Calculated properties

With DD-r2SCAN, we obtain for an In–Al defect pair (In_Ge–Al_Ge) in Ge (N↑ − N↓ equivalent to 0 μB at q = 0 and 1 μB at q = -1) (remark: the pair isn't bound at some charges) a mass-weighted displacement ΔQ between the charge states (0/-1) of 1.48 amu^½ Å and a largest displacement of an atom between the charge states (0/-1) of 0.08 Å.
Calculations on a Mn dopant on a Zr site in monoclinic ZrO₂ (N↑ − N↓ equivalent to 1 μB at q = +2 and 2 μB at q = +1) with HISS (remark: the spin is unsure; may be a broken-symmetry spin state) yield a mass-weighted displacement ΔQ between the charge states (+2/+1) of 2.57 amu^½ Å and a largest displacement of an atom between the charge states (+2/+1) of 0.14 Å.
With HSE06, we obtain for an O–H defect pair (Oᵢ–Hᵢ) in monoclinic HfO₂ (spin-polarized, total moment 0 μB at charge state +1 and 1 μB at charge state 0, not the lowest-energy structure but a metastable one at charge state 0) (remark: one charge is never the lowest (negative U)) a mass-weighted displacement ΔQ between the charge states (+1/0) of 4.54 amu^½ Å and a largest displacement of an atom between the charge states (+1/0) of 0.46 Å.
With DD-r2SCAN, we obtain for a Sn–Al defect pair (Sn_Si–Al_Si) in α-quartz SiO₂ (space group P3₂21) (N↑ − N↓ equivalent to 0 μB at q = -1 and 1 μB at q = -2) (remark: the same atoms are lower as another defect; the pair isn't bound at some charges) a mass-weighted displacement ΔQ between the charge states (-1/-2) of 5.80 amu^½ Å and a largest displacement of an atom between the charge states (-1/-2) of 0.53 Å.
Calculations on oxygen interstitial close to the amorphous Al₂O₃/amorphous In₃GaZn₂O₈ interface (a-Al₂O₃, 2.9 Å from interface 2, neighbours 2 Al + 1 In at q = +2, 2 Al + 1 Zn at q = -2) with HSE06 (remark: one site in one model; includes a wider rearrangement of the stack; the defect moves or rebonds away from this site; its depth differs with its charge; this method missed its lab check; includes rebonding) yield a mass-weighted displacement ΔQ between the charge states (+2/+1) of 9.7 amu^½ Å.
With DD-r2SCAN, we obtain for Ga on Zn's site next to interstitial O in InGaZnO4 (space group P2/m) (with its cations ordered, net spin 1 μB at charge 0 and 0 μB at charge -1) (remark: one charge is never the lowest (negative U)) a mass-weighted displacement ΔQ between the charge states (0/-1) of 4.14 amu^½ Å and a largest displacement of an atom between the charge states (0/-1) of 0.28 Å.
With DD-r2SCAN, we obtain for Fe on Ga's site next to a vacancy of N in wurtzite GaN (space group P63mc) (net spin 4 μB at charge +2 and 5 μB at charge +1) a mass-weighted displacement ΔQ between the charge states (+2/+1) of 4.97 amu^½ Å and a largest displacement of an atom between the charge states (+2/+1) of 0.33 Å.
Calculations on interstitial Ag in alpha-Al₂O₃ (space group R-3c) (spin-polarized, total moment 1 μB at charge state 0 and 0 μB at charge state -1, not the lowest-energy structure but a metastable one at charge state 0) with HISS (remark: one charge is never the lowest (negative U)) yield a mass-weighted displacement ΔQ between the charge states (0/-1) of 4.24 amu^½ Å and a largest displacement of an atom between the charge states (0/-1) of 0.59 Å.
Calculations on Ti on Si's site next to interstitial H in 4H-SiC (space group P63mc) (on the quasi-cubic site of Si, net spin 0 μB at charge +1 and 1 μB at charge 0) with r2SCAN (remark: one charge is never the lowest (negative U)) yield a mass-weighted displacement ΔQ between the charge states (+1/0) of 3.04 amu^½ Å and a largest displacement of an atom between the charge states (+1/0) of 0.76 Å.
Calculations on C on Si's site in β-Si3N4 (space group P63/m) (net spin 0 μB at charge 0 and 1 μB at charge -1) with r2SCAN (remark: one charge is never the lowest (negative U)) yield a mass-weighted displacement ΔQ between the charge states (0/-1) of 3.16 amu^½ Å and a largest displacement of an atom between the charge states (0/-1) of 0.47 Å.
Calculations on interstitial hydrogen near the Si(001)/SiO₂ interface (model 3) (1.3 Å inside a-SiO₂ from interface 1, Si coordination number 1 (q = +1) and 1 (q = -1)) with HSE06 (remark: one site in one model; one charge is only metastable; its rebonding leaves an atom further out short of a bond; the H stays a proton, with its electrons on the stack's own atoms; this method missed its lab check; includes rebonding) yield a mass-weighted displacement ΔQ between the charge states (0/-1) of 10.4 amu^½ Å.
Calculations on a H–F defect pair (Hᵢ–F_O) in hafnium zirconium oxide HfZrO₄ (space group Pc) (on the O sublattice with 1 Hf and 2 Zr neighbours, average bond length 2.11 Å, total magnetization 1 μB for q = +1 and 0 μB for q = 0, in a metastable structure at q = +1) with HSE06 (remark: one charge is never the lowest (negative U)) yield a mass-weighted displacement ΔQ between the charge states (+1/0) of 3.34 amu^½ Å and a largest displacement of an atom between the charge states (+1/0) of 0.53 Å.
With HSE06, we obtain for hydrogen interstitial close to the amorphous La₂O₃/amorphous SiO₂ interface (layer: amorphous La₂O₃, distance from interface 1: 3.1 Å, bonded atoms: 1 La + 1 O (charge +1), 3 La (charge -1)) (remark: one site in one model; this method missed its lab check; includes rebonding) a mass-weighted displacement ΔQ between the charge states (+1/-1) of 23.9 amu^½ Å.
Calculations on Mg on Sn's site in rutile SnO2 (space group P42/mnm) (net spin 1 μB at charge -1 and 0 μB at charge -2) with HISS yield a mass-weighted displacement ΔQ between the charge states (-1/-2) of 3.19 amu^½ Å and a largest displacement of an atom between the charge states (-1/-2) of 0.18 Å.
With HSE06, we obtain for V_O near the interfaces of a HfO₂/SiO₂ bilayer on Si(110) (0.1 Å into the amorphous HfO2 from interface 2, the first interface of SiO2 with HfO2, at a site bonded to 2 Hf + 1 Si) (remark: one site in one model; this method missed its lab check; includes rebonding) a mass-weighted displacement ΔQ between the charge states (+1/0) of 14.3 amu^½ Å.
With HSE06+D3(BJ), we obtain for an interstitial H defect in the near-interface region of an amorphous HfO₂/monolayer WS₂ stack (0.4 Å on the monolayer WS₂ side of interface 2, bonded to 1 oxygen at charge +1 but to 1 hafnium at charge -1) (remark: one site in one model; one charge is only metastable; this method missed its lab check; includes rebonding) a mass-weighted displacement ΔQ between the charge states (+1/-1) of 8.3 amu^½ Å.
With DD-r2SCAN, we obtain for a vacancy–F defect pair (V_Ga–F_O) in monoclinic Ga₂O₃ (with the Ga site 4-coordinated by O (⟨d⟩ = 1.84 Å) and the O site 3-coordinated by Ga (⟨d⟩ = 1.91 Å), net spin moment 3 μ_B at q = +1, 2 μ_B at q = 0, q = 0 metastable) (remark: the spin is unsure) a mass-weighted displacement ΔQ between the charge states (+1/0) of 2.52 amu^½ Å and a largest displacement of an atom between the charge states (+1/0) of 0.15 Å.
With HSE06, we obtain for a F dopant on an As site in gallium arsenide GaAs (N↑ − N↓ equivalent to 1 μB at q = +1 and 0 μB at q = 0) (remark: one charge is never the lowest (negative U); it has rearranged away from the named sites) a mass-weighted displacement ΔQ between the charge states (+1/0) of 10.36 amu^½ Å and a largest displacement of an atom between the charge states (+1/0) of 0.88 Å.
Calculations on a Mo dopant on a Ge site in rutile GeO₂ (space group P4₂/mnm) (N↑ − N↓ equivalent to 1 μB at q = +1 and 2 μB at q = 0) with DD-r2SCAN yield a mass-weighted displacement ΔQ between the charge states (+1/0) of 0.87 amu^½ Å and a largest displacement of an atom between the charge states (+1/0) of 0.06 Å.
With HSE06, we obtain for a C dopant on an O site in A-La₂O₃ (N↑ − N↓ equivalent to 2 μB at q = 0 and 1 μB at q = -1) a mass-weighted displacement ΔQ between the charge states (0/-1) of 2.45 amu^½ Å and a largest displacement of an atom between the charge states (0/-1) of 0.08 Å.
Calculations on Zn on Si's site next to interstitial O in diamond cubic Si (space group Fd-3m) (net spin 0 μB at charge 0 and 1 μB at charge -1, in a metastable form at charge 0) with DD-r2SCAN yield a mass-weighted displacement ΔQ between the charge states (0/-1) of 3.73 amu^½ Å and a largest displacement of an atom between the charge states (0/-1) of 0.30 Å.
With HSE06, we obtain for interstitial H near the interface of pseudomorphic Ge on Si(001) (5.8 Å into the Ge from interface 1, bonded to 2 Ge at charge +1, bonded to 1 Ge at charge -1) (remark: one site in one model; one charge is only metastable; a charge may be bound only by the small cell; this method missed its lab check; includes rebonding) a mass-weighted displacement ΔQ between the charge states (0/-1) of 8.4 amu^½ Å.
Calculations on Ni on B's site in cubic BAs (space group F-43m) (net spin 2 μB at charge -1 and 1 μB at charge -2) with HSE06 yield a mass-weighted displacement ΔQ between the charge states (-1/-2) of 1.80 amu^½ Å and a largest displacement of an atom between the charge states (-1/-2) of 0.12 Å.
With HSE06, we obtain for Ge on Hf's site in HfSiO4 (space group I41/amd) (net spin 1 μB at charge +1 and 0 μB at charge 0) a mass-weighted displacement ΔQ between the charge states (+1/0) of 2.59 amu^½ Å and a largest displacement of an atom between the charge states (+1/0) of 0.18 Å.